DFT results

Task: estimate the optB88-vdW//rev-vdW-DF2 result for atomic Mo adsorbed on Si-terminated tetragonal MoSi2(112) precovered with 14.5 O per nm² (1.24 nm² cell) (remark: the same calculation in rev-vdW-DF2 missed its lab check on clean surfaces; the surface itself rearranges; the layer rearranges into a higher form than its reference, and a lower one may exist; the layer has a lower arrangement that the search missed; may include a further rebuilding of the surface).
Answer: formation energy (against Mo(s)) 0.62 eV and change in adsorption energy from the clean surface (positive if weaker) -0.09 eV

Task: estimate the DFT (r2SCAN) result for a Zn atom (bonded to 3 O; to 4 O without the defect; 2.22 Å from the defect) at an O vacancy (charge 0; the missing O was bonded to 2 In and 3 Zn; nearest metals Zn at 1.7 Å, In at 2.0 Å, Zn at 2.2 Å, Zn at 2.6 Å and In at 2.6 Å) in amorphous In-Zn oxide (In:Zn = 1:1) (remark: not checked against measurements; a learned potential made the glass; with the core hole its sign may differ).
Answer: initial-state Zn 1s binding-energy shift (relative to its element's mean in the defect-free film) 1.09 eV and initial-state Zn 1s binding-energy shift (relative to the same atom without the defect) 0.88 eV

Q: What does ωB97X-D3(BJ) give for the product complex of the gas-phase protolysis Rh(C2H4)2(acac) + HCl → Rh(C2H4)2Cl + Hacac (singlet; Hacac: acetylacetone (enol), acac: acetylacetonate)?
A: The H-O distance (bond that the reaction forms) is 1.00 Å and the H-O Mayer bond order (bond that the reaction forms) is 0.90.

Q: What does PBEsol ΔSCF on HSE06 geometries give for an O atom (bonded to 4 Al at 1.85 to 1.98 Å; 4.0 Å from the defect's centre; 1.1 Å into the amorphous Al2O3 from the interface) at an O vacancy (charge +2; 5.1 Å into the amorphous Al2O3 from the interface) in a stack of amorphous Al2O3/amorphous InGaZnO4 heterostructure (remark: atoms' shifts narrowly missed their lab check; one small model of the interface; includes a wider rearrangement of the stack; not converged with the cell's size)?
A: The core-level O 1s binding-energy shift (relative to the same atom without the defect) is 1.50 eV and the initial-state part of the O 1s shift (relative to the same atom without the defect) is 1.43 eV.

Task: estimate the hybrid DFT (HSE06) result for C on O's site in HfZrO4 (space group Pc) (polar orthorhombic phase, Hf and Zr in alternate (001) planes, charge +3, spin 1/2, on the O site with 2 Hf and 2 Zr at a mean 2.19 Å, about C1 symmetry, nucleus: Zr with 6 O at 2.06 to 2.19 Å and 1 C at 2.32 Å, 2.32 Å from the atom with the most spin).
Answer: net f spin on the atom (in its PAW sphere) 0.001 electrons

Task: estimate the harmonic transition-state theory on RPBE//rev-vdW-DF2 result for splitting of Al(CH3)Cl2* into co-products AlCl2* and CH3* on the (0001) face of ruthenium (remark: no saddle, as the path falls straight to the products).
Answer: log10 of the backward rate constant in s⁻¹ (300 °C, per site at unit coverages) 9.8 and log10 of the reaction probability per collision from the gas (300 °C) 0.0

Q: What does HISS give for an O vacancy near the interface of amorphous ZrO2 on amorphous SiO2 (0.3 Å into the amorphous ZrO2 from interface 1, at a site bonded to 1 Si + 1 Zr, Fermi level at the VBM of amorphous ZrO2, against O2 molecules) (remark: one site in one model; a lower structure may be missing; not checked against measurements)?
A: The formation energy (charge +2) is -1.87 eV.

Q: What does binary-encounter-Bethe (BEB) theory on Hartree-Fock orbitals with an ωB97M-V threshold give for gaseous Fe(CO)3(N2) (name: tricarbonyl(dinitrogen)iron) (remark: not checked against measurements; Hartree-Fock's electronic state may differ from DFT's)?
A: The total electron-impact ionization cross section at 8 eV is 0.0866 Å², the total electron-impact ionization cross section at 10 eV is 0.458 Å², the total electron-impact ionization cross section at 12 eV is 0.826 Å², the total electron-impact ionization cross section at 15 eV is 1.37 Å², the total electron-impact ionization cross section at 20 eV is 2.88 Å² and the total electron-impact ionization cross section at 30 eV is 6.76 Å².

Task: estimate the HSE06 ΔSCF on r2SCAN geometries result for an In atom (neighbours O at 2.03, 2.12, 2.14, 2.14, 2.48 and 2.52 Å; nearest metal Ga at 3.16 Å; 2.4 Å from the defect) at interstitial H (charge +1; as a hydroxyl; nearest metals Ga at 2.4 Å, In at 2.4 Å, Ga at 2.6 Å, Ga at 2.6 Å and In at 2.8 Å) in a-In-Ga-O (cation ratio In:Ga = 2:1) (remark: not checked against measurements; a learned potential made the glass; includes a lasting rearrangement of the glass; without the cell's charged background, about 0.2 eV higher per unit of positive charge).
Answer: core-level In 3d binding-energy shift (relative to its element's mean in the defect-free film) 0.27 eV

Q: What does HSE06 (relaxed in HSE06) give for O interstitial in amorphous InGaZnO4 (cooling rate 3 K/ps) (at a site where it rests at charge 0 as a peroxide ion, with O bonded to In at 2.19 Å, In at 2.22 Å, Zn at 2.26 Å, and O bonded to Ga at 2.10 Å, Zn at 2.11 Å) (remark: a learned potential made the glass; not checked against measurements, and a related check on crystals missed; one site in one model)?
A: The effective correlation energy U is -0.57 eV.

Task: estimate the r2SCAN+rVV10 result for the etch step *MoO2 + *O → MoO3(g) (the Mo is an adatom, and takes O from the terrace) on Mo(110) at a terrace loading of 3.6 O/nm² (simulation cell with a 1.12 nm² cross-section parallel to the surface) (remark: not checked against measurements).
Answer: reaction energy (to the separated products) 7.55 eV, reaction energy (to the adsorbed products, before desorption) 1.03 eV and desorption energy of the gaseous product 6.52 eV

Q: What does DFT (r2SCAN) give for P on the W site at the (112)[1-10] symmetric tilt grain boundary in C11b WSi2 (most compressed W substitutional site, solute coverage 1/0.82 nm⁻²) (remark: not checked against measurements; the solute relaxes over 1 Å off that site)?
A: The segregation energy from a substitutional site in bulk WSi2 (negative if bound) is -1.96 eV.